## Ga2S7V4 (space group C2/m)
DFT-r2SCAN results
formation energy: -1.1 eV/atom

## Bi4O2(SO4)S3 (space group P-1)
r2SCAN+rVV10 results
formation energy: -1.1 eV/atom

## hexagonal Ge2Sb2Te5
r2SCAN with spin-orbit coupling results
inversion energy by r2SCAN (negative if inverted): 0.10 eV

## CoMn3Sb5 (space group P6_3/mmc)
r2SCAN+rVV10 results
largest atomic moment: 4.06 μB
magnetisation: 0.03 T
size of the spin polarisation at Fermi level: 1 %
lead of parallel spins over the best other order: -26 meV per magnetic atom

## WSi3 (space group Pbcm)
DFT-r2SCAN results
volume: 15 Å³/atom

## Au6MnZn (space group Pcca)
DFT-r2SCAN results
density: 16.08 g/cm³
energy above competing phases: 9 meV/atom
cohesive energy: 3.34 eV/atom
states at Fermi level: 0.27 per eV per atom

## Al3GeMn (space group P1)
DFT-r2SCAN results
density: 4.50 g/cm³
energy above competing phases: 177 meV/atom
cohesive energy: 3.58 eV/atom
states at Fermi level: 0.38 per eV per atom

## Re2Si3 (space group I4/mmm)
DFT-r2SCAN results
density: 11.71 g/cm³
cohesive energy: 6.14 eV/atom
states at Fermi level: 0.163 per eV per atom

## CrLi2NbO4 (space group P6_3/mmc)
DFT-r2SCAN results
volume: 9 Å³/atom

## O6Pb2Ti (space group P4_2/mnm)
r2SCAN+U+rVV10 results
formation energy: -1.8 eV/atom

## CaGeMn3 (space group I4/mmm)
DFT-r2SCAN results
density: 4.85 g/cm³
energy above competing phases: 60 meV/atom
cohesive energy: 3.44 eV/atom
states at Fermi level: 0.48 per eV per atom

## Be3Fe (space group Pm-3m), nonmagnetic calculation
DFT-r2SCAN results
density: 4.18 g/cm³
cohesive energy: 4.02 eV/atom
states at Fermi level: 0.831 per eV per atom